Compound  Space group  System  Method  Result  experiment
orthorhombic SnCd2GeN4  Pmn2_1  -  DFT (r2SCAN)  ρ_calc 6.86 g cm⁻³; decomposition energy (negative if stable) 94 meV/atom; crystal binding energy relative to isolated atoms 3.52 eV atom⁻¹  -
rhombohedral BaSrTi2O6 (barium strontium titanium oxide)  R3m  -  DFT (r2SCAN)  ρ_calc 5.54 g cm⁻³; decomposition energy (negative if stable) 9 meV/atom; crystal binding energy relative to isolated atoms 6.45 eV atom⁻¹  -
tetragonal Ba-Mg-Ru compound Ba3Mg4Ru2  I4/mcm  -  r²SCAN+rVV10  ρ_calc 4.31 g cm⁻³; decomposition energy (negative if stable) 336 meV/atom; crystal binding energy relative to isolated atoms 2.78 eV atom⁻¹; D(EF) 0.51 per eV per atom  -
monoclinic Be2Si2As3P  C2  -  r²SCAN+rVV10  ρ_calc 3.76 g cm⁻³; decomposition energy (negative if stable) 3 meV/atom; crystal binding energy relative to isolated atoms 4.10 eV atom⁻¹  -
monoclinic KLa2AgTe4 (potassium lanthanum silver telluride)  P2/m  -  r²SCAN+rVV10  ρ_calc 5.41 g cm⁻³; decomposition energy (negative if stable) 33 meV/atom; crystal binding energy relative to isolated atoms 4.26 eV atom⁻¹  -
cubic LaIrSi (lanthanum iridium silicide)  P2_13  no spin  DFT (r2SCAN)  ρ_calc 9.05 g cm⁻³; crystal binding energy relative to isolated atoms 6.34 eV atom⁻¹; D(EF) 0.30 per eV per atom  -
CsLiMoO4  F-43m  -  r²SCAN+rVV10  ρ_calc 3.40 g cm⁻³; decomposition energy (negative if stable) 11 meV/atom; crystal binding energy relative to isolated atoms 5.15 eV atom⁻¹  -
hexagonal GeSi  P-6m2  -  DFT (r2SCAN)  ρ_calc 3.91 g cm⁻³; decomposition energy (negative if stable) 28 meV/atom; crystal binding energy relative to isolated atoms 4.25 eV atom⁻¹  -
PbMg2O4  P4122  -  DFT (r2SCAN)  ρ_calc 6.20 g cm⁻³; crystal binding energy relative to isolated atoms 4.62 eV atom⁻¹  -
cubic Mn-Al compound Mn5Al8  I-43m  -  DFT (r2SCAN)  ρ_calc 4.41 g cm⁻³; decomposition energy (negative if stable) 11 meV/atom; crystal binding energy relative to isolated atoms 3.73 eV atom⁻¹; D(EF) 0.35 per eV per atom  -
triclinic AlBe2Zn12Mg4CuTe20  P1  -  DFT (r2SCAN)  ρ_calc 5.10 g cm⁻³; decomposition energy (negative if stable) 22 meV/atom; crystal binding energy relative to isolated atoms 2.74 eV atom⁻¹  -
Sr6C32F7  R3  -  DFT (r2SCAN)  ρ_calc 2.75 g cm⁻³; decomposition energy (negative if stable) 59 meV/atom; crystal binding energy relative to isolated atoms 6.75 eV atom⁻¹; D(EF) 0.21 per eV per atom  -
orthorhombic Hf8Cu5Pb2H2 (hafnium copper lead hydride)  Cmmm  no spin  DFT (r2SCAN)  ρ_calc 12.03 g cm⁻³; crystal binding energy relative to isolated atoms 4.91 eV atom⁻¹; D(EF) 0.50 per eV per atom  -
TiGe6NbMoF24  P-1  -  r²SCAN+U+rVV10  ρ_calc 3.93 g cm⁻³; decomposition energy (negative if stable) 20 meV/atom  -
hexagonal Na2TaNbTe4 (sodium tantalum niobium telluride)  P-6m2  -  r²SCAN+rVV10  ρ_calc 6.91 g cm⁻³; decomposition energy (negative if stable) 26 meV/atom; crystal binding energy relative to isolated atoms 4.12 eV atom⁻¹  -
monoclinic V2MoC3 (vanadium molybdenum carbide)  C2/m  -  DFT (r2SCAN)  ρ_calc 6.88 g cm⁻³; decomposition energy (negative if stable) 145 meV/atom; crystal binding energy relative to isolated atoms 6.61 eV atom⁻¹; D(EF) 0.56 per eV per atom  -
cubic Sr4Bi6O19 (strontium bismuth oxide)  I23  -  r²SCAN+rVV10  ρ_calc 7.10 g cm⁻³; decomposition energy (negative if stable) 72 meV/atom; crystal binding energy relative to isolated atoms 4.31 eV atom⁻¹  -
triclinic Ba8Cu3HAs7O32S  P1  -  r²SCAN+U  ρ_calc 4.37 g cm⁻³; decomposition energy (negative if stable) 33 meV/atom  -
triclinic Al2MgCaLi2N4  P1  -  DFT (r2SCAN)  ρ_calc 2.87 g cm⁻³; decomposition energy (negative if stable) 63 meV/atom; crystal binding energy relative to isolated atoms 4.45 eV atom⁻¹  -
tetragonal TlPr4Te3 (thallium praseodymium telluride)  I4/mmm  -  r²SCAN+rVV10  ρ_calc 7.29 g cm⁻³; decomposition energy (negative if stable) -12 meV/atom; D(EF) 0.32 per eV per atom  -
monoclinic BaSr7Cu4NO32As7  Pm  -  r²SCAN+U  ρ_calc 4.29 g cm⁻³; decomposition energy (negative if stable) 49 meV/atom  -
KCo3Al6Si2  P4mm  -  DFT (r2SCAN)  ρ_calc 3.90 g cm⁻³; decomposition energy (negative if stable) 134 meV/atom; crystal binding energy relative to isolated atoms 4.07 eV atom⁻¹; D(EF) 0.25 per eV per atom  -
orthorhombic Mn2GeO6  Pmma  -  DFT (r2SCAN)  ρ_calc 5.57 g cm⁻³; decomposition energy (negative if stable) 1 meV/atom; crystal binding energy relative to isolated atoms 4.99 eV atom⁻¹  -
tetragonal Sc2Si2O7  P4_32_12  -  DFT (r2SCAN)  ρ_calc 3.64 g cm⁻³; decomposition energy (negative if stable) 26 meV/atom; crystal binding energy relative to isolated atoms 6.80 eV atom⁻¹  Sc2Si2O7 (thortveitite, C2/m): density 3.3 g/cm³
trigonal CaAl2C2 (calcium aluminum carbide)  P-3m1  -  DFT (r2SCAN)  ρ_calc 3.02 g cm⁻³; decomposition energy (negative if stable) -87 meV/atom; crystal binding energy relative to isolated atoms 5.26 eV atom⁻¹  -
trigonal Pt3Bi5Se (platinum bismuth selenide)  P31m  -  r²SCAN+D4  ρ_calc 12.44 g cm⁻³; decomposition energy (negative if stable) 51 meV/atom; D(EF) 0.42 per eV per atom  -
cubic Na2HgTe (sodium mercury telluride)  Fm-3m  -  r²SCAN+rVV10  ρ_calc 5.81 g cm⁻³; decomposition energy (negative if stable) 69 meV/atom; crystal binding energy relative to isolated atoms 2.14 eV atom⁻¹  -
tetragonal GaSbO4  I4_1md  -  DFT (r2SCAN)  ρ_calc 6.58 g cm⁻³; decomposition energy (negative if stable) -102 meV/atom; crystal binding energy relative to isolated atoms 4.59 eV atom⁻¹  GaSbO4 (tetragonal, P42/mnm): density 6.57 g/cm³ (powder, from lattice parameters, X-ray density)
hexagonal Mg5Ti3O8 (magnesium titanium oxide)  P-6m2  -  DFT (r2SCAN)  ρ_calc 4.36 g cm⁻³; decomposition energy (negative if stable) 75 meV/atom; crystal binding energy relative to isolated atoms 5.67 eV atom⁻¹  -
LuAl23B48  P-62m  -  DFT (r2SCAN)  ρ_calc 3.53 g cm⁻³; decomposition energy (negative if stable) 32 meV/atom; crystal binding energy relative to isolated atoms 5.41 eV atom⁻¹; D(EF) 0.11 per eV per atom  -
tetragonal W4ThBaSi4C2  P4/mmm  -  DFT (r2SCAN)  ρ_calc 10.22 g cm⁻³; decomposition energy (negative if stable) 78 meV/atom; crystal binding energy relative to isolated atoms 6.45 eV atom⁻¹; D(EF) 0.36 per eV per atom  -
trigonal Tm-Pt-Sn compound TmPt9Sn2  P-3m1  -  DFT (r2SCAN)  ρ_calc 18.22 g cm⁻³; decomposition energy (negative if stable) 10 meV/atom; D(EF) 0.44 per eV per atom  -